{"compound": "first transition state in the aqueous cleavage of the Ga-N bond of Ga(OH)2(H2O)-NHGa(OH)2(H2O) (a cluster model of GaN) by oxalic acid", "system": "3 further explicit waters, etchant at 1 mol/L, a path on which the metal first binds the new group; at this point: Ga-O forms and H transfer", "method": "B3LYP-D4/C-PCM", "Ga–N distance to the leaving group [Å]": 2.004, "magnitude of the imaginary frequency ν‡ [1/cm]": 98, "forming Ga–O bond distance [Å]": 2.265, "forming bond–leaving group bond angle [degrees]": 80}